DFT results

When a bilayer of SnSSe (Se-Sn-S from the bottom) on ZrSe2 midway between AbC AbC and AbC BcA stacking (sites lettered from the bottom, anions in capitals, strained to a common lattice) is calculated with optB86b-vdW (remark: not checked against measurements), the Δφ (electrostatic potential in vacuum, above minus below) is -330.7 mV.
We ran optB86b-vdW on a parallel bilayer of GaSe-type AlSe on SnS2 in AbC BccB stacking (sites lettered from the bottom, anions in capitals, strained to a common lattice) (remark: not checked against measurements) and found that its Δφ (electrostatic potential in vacuum, above minus below) is 134.7 mV, its interlayer shear mode (SM) frequency for rigid layers is 16.8 cm^-1 and its LB mode frequency (rigid-layer approximation) is 32.1 cm^-1.
We ran HSE06-D3(BJ) on r2SCAN+rVV10 geometries on monolayer AlSe (GaSe type) on monolayer PtSe<sub>2</sub>, antiparallel-stacked, AbC BaaB (stacking written from the bottom layer up, anion sites capitalized, lattice mismatch fully accommodated by strain) (remark: not checked against measurements) and found that its Δφ (electrostatic potential in vacuum, above minus below) is 114.4 mV.
We ran HSE06-D3(BJ) on r2SCAN+rVV10 geometries on a parallel bilayer of GaSe-type AlS on GaS in AbbA BccB stacking (stacking written from the bottom layer up, anion sites capitalized, lattice mismatch fully accommodated by strain) (remark: not checked against measurements) and found that its Δφ (electrostatic potential in vacuum, above minus below) is 20.6 mV.
When monolayer MgBr<sub>2</sub> on monolayer ZrSe<sub>2</sub> in antiparallel AbC AcB stacking (stacking written from the bottom layer up, anion sites capitalized, lattice mismatch fully accommodated by strain) is calculated with rev-vdW-DF2 (remark: not checked against measurements), the Δφ (electrostatic potential in vacuum, above minus below) is 148.5 mV, the interlayer shear mode (SM) frequency for rigid layers is 15.4 cm^-1 and the LB mode frequency (rigid-layer approximation) is 31.6 cm^-1.
We ran HSE06-D3(BJ) on r2SCAN+rVV10 geometries on a bilayer of H-MoSeTe (Se-Mo-Te from the bottom) midway between AbA BaB and AbA CbC stacking (atomic planes listed from the bottom, A/B/C for anions and a/b/c for cations) (remark: not checked against measurements) and found that its Δφ (electrostatic potential in vacuum, above minus below) is 1509.3 mV.
When AbC/BcA-stacked HfSSe over HfS<sub>2</sub> (Se, Hf and S planes from the bottom up) (stacking written from the bottom layer up, anion sites capitalized, lattice mismatch fully accommodated by strain) is calculated with optB86b-vdW (remark: not checked against measurements), the Δφ (electrostatic potential in vacuum, above minus below) is 18.7 mV, the interlayer shear mode (SM) frequency for rigid layers is 10.0 cm^-1 and the LB mode frequency (rigid-layer approximation) is 29.2 cm^-1.
We ran optB86b-vdW on a bilayer of SnSSe (Se-Sn-S from the bottom) on HfSe<sub>2</sub> in AbC BaC stacking (stacking written from the bottom layer up, anion sites capitalized, lattice mismatch fully accommodated by strain) (remark: not checked against measurements) and found that its Δφ (electrostatic potential in vacuum, above minus below) is -400.8 mV, its interlayer shear mode (SM) frequency for rigid layers is 11.6 cm^-1 and its LB mode frequency (rigid-layer approximation) is 28.2 cm^-1.
When a bilayer of ZrSSe (S-Zr-Se from the bottom) on ZrSe2 midway between AbC AbC and AbC BcA stacking (sites lettered from the bottom, anions in capitals, strained to a common lattice) is calculated with rev-vdW-DF2 (remark: not checked against measurements), the Δφ (electrostatic potential in vacuum, above minus below) is -65.6 mV.
When a bilayer of GaSe-type GaInS2 (S-In-Ga-S from the bottom) on SnSe2 in AbC BccB stacking (sites lettered from the bottom, anions in capitals, strained to a common lattice) is calculated with rev-vdW-DF2 (remark: not checked against measurements), the Δφ (electrostatic potential in vacuum, above minus below) is 264.5 mV, the interlayer shear mode (SM) frequency for rigid layers is 14.0 cm^-1 and the LB mode frequency (rigid-layer approximation) is 27.4 cm^-1.
We ran rev-vdW-DF2 on a bilayer of GaSe-type GaInSe2 (Se-In-Ga-Se from the bottom) on SnSe2 midway between AbC AbbA and AbC BccB stacking (sites lettered from the bottom, anions in capitals, strained to a common lattice) (remark: not checked against measurements) and found that its Δφ (electrostatic potential in vacuum, above minus below) is 294.7 mV.
We ran rev-vdW-DF2 on a bilayer of GaSe-type Ga2SSe (S-Ga-Ga-Se from the bottom) on HfS2 in AbC AbbA stacking (stacking written from the bottom layer up, anion sites capitalized, lattice mismatch fully accommodated by strain) (remark: not checked against measurements) and found that its Δφ (electrostatic potential in vacuum, above minus below) is 255.9 mV, its interlayer shear mode (SM) frequency for rigid layers is 16.4 cm^-1 and its LB mode frequency (rigid-layer approximation) is 29.5 cm^-1.
We ran r2SCAN+rVV10 on a bilayer of BiTeBr (Te-Bi-Br from the bottom) in AbC AcB stacking (sites lettered from the bottom, anions in capitals) (remark: not checked against measurements) and found that its Δφ (electrostatic potential in vacuum, above minus below) is -1583.3 mV and its sheet density of electrons donated by the lower layer to the upper layer is -0.71 ×10¹² cm⁻².
We ran rev-vdW-DF2 on a parallel bilayer of CdI2-type ZnBr2 on SnS2 in AbC CaB stacking (stacking written from the bottom layer up, anion sites capitalized, lattice mismatch fully accommodated by strain) (remark: not checked against measurements) and found that its Δφ (electrostatic potential in vacuum, above minus below) is 30.9 mV.
We ran HSE06-D3(BJ) on r2SCAN+rVV10 geometries on PtSSe on HfS<sub>2</sub> with the Se plane at the interface (Se-Pt-S upward), midway between AbC AcB and AbC BaC stacking (stacking written from the bottom layer up, anion sites capitalized, lattice mismatch fully accommodated by strain) (remark: not checked against measurements) and found that its Δφ (electrostatic potential in vacuum, above minus below) is -805.3 mV.
When a parallel bilayer of CdI2-type ZnCl2 on GaS midway between AbbA BcA and AbbA CaB stacking (sites lettered from the bottom, anions in capitals, strained to a common lattice) is calculated with HSE06-D3(BJ) on r2SCAN+rVV10 geometries (remark: not checked against measurements), the Δφ (electrostatic potential in vacuum, above minus below) is 63.4 mV.